## C6H8Br2Cl4N4Pd [C2/c]
r2SCAN+rVV10 results
E_f: -0.27 eV/atom

## Zn3Ir2Mg2 [C2/m]
DFT (r2SCAN) results
E_f: -0.28 eV/atom

## CdNi4Th [F-43m]
DFT (r2SCAN) results
imaginary part of the interband dielectric function at 0.5 eV: 63
imaginary part of the interband dielectric function at 0.75 eV: 80
imaginary part of the interband dielectric function at 1 eV: 41
imaginary part of the interband dielectric function at 1.25 eV: 39
imaginary part of the interband dielectric function at 1.5 eV: 32
imaginary part of the interband dielectric function at 2 eV: 19

## Ta3Nb4Mn [P4/mmm]
DFT (r2SCAN) results
Nb–Mn nearest-neighbor distance: 2.77 Å
Ta–Nb nearest-neighbor distance: 2.84 Å